| formula | space group | case | functional | result |
|---|---|---|---|---|
| Rb4HgP2 | R-3m | - | PET-OMAD-S (machine-learned potential) | minimum optical phonon frequency ω_min at the Γ point (imaginary modes negative) 35.26 cm-1; Tr(κL)/3 at room temperature 0.709 W m⁻¹ K⁻¹; lattice contribution to the thermal conductivity normal to the c axis at room temperature 0.713 W m⁻¹ K⁻¹; lattice thermal conductivity in the c direction at room temperature 0.702 W m⁻¹ K⁻¹; orientation-averaged phonon thermal conductivity at room temperature for isotopically pure material 0.710 W m⁻¹ K⁻¹ |
| chalcopyrite zinc germanium arsenide | - | biaxially strained by +1.2% in the (001) plane | DFT (PBEsol) | minimum optical phonon frequency ω_min at the Γ point (imaginary modes negative) 67.09 cm-1 |